Computed values

At the DFT-r2SCAN level, Mg5ZrAu6 in Immm shows a N_4d(EF) of Zr in states/(eV·Zr atom) of 1.49 and a N_5d(EF) of Au in states/(eV·Au atom) of 0.070.
At the DFT-r2SCAN level, Mg5ZnIn6 in No. 71 shows a N_3d(EF) of Zn in states/(eV·Zn atom) of 0.008, a N_5s(EF) of In in states/(eV·In atom) of 0.10 and a N_5p(EF) of In in states/(eV·In atom) of 0.41.
At the DFT-r2SCAN level, Ni5ZnGa4 in No. 123 shows a N_3d(EF) of Ni in states/(eV·Ni atom) of 0.54, a N_3d(EF) of Zn in states/(eV·Zn atom) of 0.011, a N_4s(EF) of Ga in states/(eV·Ga atom) of 0.048 and a N_4p(EF) of Ga in states/(eV·Ga atom) of 0.24.
According to DFT-r2SCAN, EuB6 in Pm-3m has a N_5d(EF) of Eu in states/(eV·Eu atom) of 0.052, a N_4f(EF) of Eu in states/(eV·Eu atom) of 1.61 and a N_2p(EF) of B in states/(eV·B atom) of 0.036.
According to DFT-r2SCAN, Sr2Ir2O7 in No. 227 has a N_4d(EF) of Sr in states/(eV·Sr atom) of 0.067, a N_5d(EF) of Ir in states/(eV·Ir atom) of 1.04 and a N_2p(EF) of O in states/(eV·O atom) of 0.50.
According to DFT-r2SCAN, Pd5Bi4 in No. 87 has a N_4d(EF) of Pd in states/(eV·Pd atom) of 0.34, a N_6s(EF) of Bi in states/(eV·Bi atom) of 0.048 and a N_6p(EF) of Bi in states/(eV·Bi atom) of 0.60.
At the DFT-r2SCAN level, Co4Ir3 in No. 2 shows a N_3d(EF) of Co in states/(eV·Co atom) of 0.89 and a N_5d(EF) of Ir in states/(eV·Ir atom) of 0.79.
At the DFT-r2SCAN level, Sc4Ir2Cu3 in No. 164 shows a N_3d(EF) of Sc in states/(eV·Sc atom) of 0.56, a N_5d(EF) of Ir in states/(eV·Ir atom) of 0.21 and a N_3d(EF) of Cu in states/(eV·Cu atom) of 0.086.
According to DFT-r2SCAN, Sr2Cu4GeP3 in No. 115 has a N_4d(EF) of Sr in states/(eV·Sr atom) of 0.18, a N_3d(EF) of Cu in states/(eV·Cu atom) of 0.20, a N_4s(EF) of Ge in states/(eV·Ge atom) of 0.033, a N_4p(EF) of Ge in states/(eV·Ge atom) of 0.50 and a N_3p(EF) of P in states/(eV·P atom) of 0.44.
At the DFT-r2SCAN level, La2CoIr4As3 in No. 115 shows a N_5d(EF) of La in states/(eV·La atom) of 0.43, a N_4f(EF) of La in states/(eV·La atom) of 0.092, a N_3d(EF) of Co in states/(eV·Co atom) of 0.84, a N_5d(EF) of Ir in states/(eV·Ir atom) of 0.39, a N_4s(EF) of As in states/(eV·As atom) of 0.019 and a N_4p(EF) of As in states/(eV·As atom) of 0.17.
According to DFT-r2SCAN, CuZnGa3 in No. 2 has a N_3d(EF) of Cu in states/(eV·Cu atom) of 0.089, a N_3d(EF) of Zn in states/(eV·Zn atom) of 0.010, a N_4s(EF) of Ga in states/(eV·Ga atom) of 0.021 and a N_4p(EF) of Ga in states/(eV·Ga atom) of 0.27.
According to DFT-r2SCAN, CuGa5O8 in No. 216 has a N_3d(EF) of Cu in states/(eV·Cu atom) of 2.41, a N_4s(EF) of Ga in states/(eV·Ga atom) of 0.006, a N_4p(EF) of Ga in states/(eV·Ga atom) of 0.008 and a N_2p(EF) of O in states/(eV·O atom) of 0.052.